Computed values

compound	symmetry	case	observed	functional	remark	result
Na3CeTh2Te6	C2/m	-	-	r2SCAN+rVV10	-	electric field gradient (EFG) V_zz at thorium nuclei -2.48 ×10²¹ V/m²; EFG asymmetry parameter η at the Th site 0.02; magnitude of C_Q(Th) 186 MHz; highest-frequency Th NQR line 55.9 MHz
rhombohedral La2Pd6BSb	R-3m	-	-	DFT (r2SCAN)	-	ρ × λ (worst axis) 40.2 ×10⁻¹⁶ Ω m²
Sr2Ag16In	R3m	-	-	DFT (r2SCAN)	-	volume 20.3 Å3/atom
monoclinic NiPd3Si4	P2_1/m	-	-	DFT (r2SCAN)	-	ρ × λ (worst axis) 19.3 ×10⁻¹⁶ Ω m²
monoclinic Pd8Si2Te	C2/m	-	-	DFT (r2SCAN)	-	interband part of Im ε(ω) at a photon energy of 3 eV 11; interband part of Im ε(ω) at a photon energy of 5 eV 5.8
Sr3Ir4In4	I-43m	193Ir Mössbauer spectrum	-	DFT (r2SCAN)	-	δ(Ir) relative to metallic Ir -0.22 mm/s
orthorhombic BiMnO3	Pnma	-	-	r2SCAN+U	-	rate of change of the band gap with pressure -41.8 meV/GPa; calculated band gap volume deformation potential 6.22 eV; calculated direct-gap volume deformation potential a_V 6.11 eV; log-log slope of magnetic moment versus volume 0.23; bulk modulus B 149 GPa
rhombohedral Y4MgAg2Au	R-3m	-	-	DFT (r2SCAN)	-	formation energy per atom -0.42 eV per atom
monoclinic Zn(BF4)2	C2/m	-	-	hybrid DFT (HSE06)	-	calculated VBM–CBM gap 9.02 eV
cubic BaSrZrSnO6	F-43m	-	-	DFT (r2SCAN)	-	rate of change of the band gap with pressure 72.4 meV/GPa; calculated band gap volume deformation potential -11.9 eV; bulk modulus B 165 GPa
trigonal Ca6Sn2O	P-3m1	-	-	DFT (r2SCAN)	-	energy above the ground-state hull 62 meV/atom; atomization energy per atom 3.63 eV per atom; mass per unit volume 3.46 g/cm³; formation energy with SOC -1.198 eV per atom
koettigite (Zn3(AsO4)2·8H2O)	-	-	-	hybrid DFT (HSE06)	-	calculated direct band gap 5.60 eV; calculated E_g (with SOC) 5.42 eV
hexagonal Y3PdGa3Ge2	P-62m	-	-	DFT (r2SCAN)	-	occupation n_4p per Ga atom 2.2; Ga 4p-band center vs. E_F (occupied states) -3.59 eV; occupation n_4s per Ge atom 1.3; Ge 4s-band center vs. E_F (occupied states) -9.08 eV; occupation n_4p per Ge atom 2.9; Ge 4p-band center vs. E_F (occupied states) -3.12 eV
monoclinic CdReO4F	C2/m	-	-	DFT (r2SCAN)	-	average Bader volume per Cd atom 14.4 Å^3; average Bader volume per Re atom 11.8 Å^3; average Bader volume per O atom 17.0 Å^3; average Bader volume per F atom 16.2 Å^3
Cs2Al2Si3O10	Fdd2	-	-	DFT (r2SCAN)	-	magnitude of C_Q(Al) 1.01 MHz; highest-frequency Al NQR line 0.268 MHz
monoclinic Ca2Mg3Au2In	Cm	-	-	DFT (r2SCAN)	-	ω_p 4.35 eV; r.m.s. Fermi speed 6.05 ×10⁵ m/s; ρ_0λ product 17.0 ×10⁻¹⁶ Ω m²; min. plasma freq. 3.43 eV; ω_p,max 5.11 eV; product of resistivity and electron mean free path along the most favourable axis 12.5 ×10⁻¹⁶ Ω m²
triclinic NiCu7Zn4	P-1	-	-	DFT (r2SCAN)	-	orbital-resolved DOS at E_F for Ni 3d (eV⁻¹ per Ni atom) 0.71; orbital-resolved DOS at E_F for Cu 3d (eV⁻¹ per Cu atom) 0.096; orbital-resolved DOS at E_F for Zn 3d (eV⁻¹ per Zn atom) 0.009
cubic ZrNi2Zn	Fm-3m	-	-	DFT (r2SCAN)	-	ω_p 4.95 eV; r.m.s. Fermi speed 4.46 ×10⁵ m/s; ρ_0λ product 9.33 ×10⁻¹⁶ Ω m²
rhombohedral ordered W0.5Mo0.5F3	R-3	-	-	hybrid DFT (HSE06)	-	calculated direct band gap 3.33 eV
AgBiMoO5	C2/c	-	-	DFT (r2SCAN)	-	energy separation between the two highest valence bands 1.23 eV
rhombohedral Sr2Mg7	R-3m	-	-	DFT (r2SCAN)	-	L* 89; a* value -2; CIELAB b* 3; chroma (C*_ab) 3
tetragonal Y2RuGaC	P4/mmm	-	-	DFT (r2SCAN)	-	density of states at the Fermi level 0.54 per eV per atom
monoclinic LiRhF5	C2/c	-	-	hybrid DFT (HSE06)	-	calculated VBM–CBM gap 2.46 eV
rhombohedral LiTaO3	R3m	-	LiTaO3 (R3c): refractive index = 2.18 (single crystal, in the basal plane, ordinary index), refractive index = 2.1878 (single crystal, at 600 nm, along c, 298 K)	r2SCAN shifted to the HSE06 gap	-	ordinary-ray index of refraction at a wavelength of 589 nm 2.05; c-axis refractive index at 589 nm 1.97
tetragonal V5CrAl2	I4/mmm	-	-	DFT (r2SCAN)	-	electric field gradient (EFG) V_zz at chromium nuclei 3.74 ×10²¹ V/m²; EFG asymmetry parameter η at the Cr site 0.00; magnitude of C_Q(Cr) 13.6 MHz; highest-frequency Cr NQR line 6.79 MHz; electric field gradient (EFG) V_zz at aluminum nuclei -1.13 ×10²¹ V/m²; EFG asymmetry parameter η at the Al site 0.00
Ta3Mo	P21/m	-	-	DFT (r2SCAN)	metallic, and in good metals electrons carry most of the heat	ratio of bulk to shear moduli (K/G) 2.91; longitudinal sound velocity v_L 4.55 km/s; shear-wave speed c_s 2.21 km/s; mean sound speed 2.48 km/s; T_Debye 285 K; minimum phonon thermal conductivity 0.74 W/mK
Ta3GeC2	P63/mmc	-	-	DFT (r2SCAN)	-	formation energy per atom -0.55 eV per atom
orthorhombic Rb2PtSeS	Imm2	-	-	r2SCAN+rVV10	-	energy above the ground-state hull 6 meV/atom; atomization energy per atom 3.79 eV per atom; mass per unit volume 5.82 g/cm³; formation energy with SOC -1.062 eV per atom
triclinic C6H3KN8O9	P-1	-	-	r2SCAN+rVV10	-	electric field gradient (EFG) V_zz at potassium nuclei 1.37 ×10²¹ V/m²; EFG asymmetry parameter η at the K site 0.98; magnitude of C_Q(K) 2.00 MHz; highest-frequency K NQR line 1.15 MHz
orthorhombic PrPS	Pnma	-	-	DFT (r2SCAN)	-	closest P–P contact distance 2.24 angstrom; Pr–S nearest-neighbor distance 2.86 angstrom
monoclinic Na3AgPu2S6	C2/m	-	-	DFT (r2SCAN)	-	magnetic polarization J 0.35 T
rhombohedral La2TiP2N6	R-3m	-	-	DFT (r2SCAN)	-	mass per unit volume 5.62 g/cm³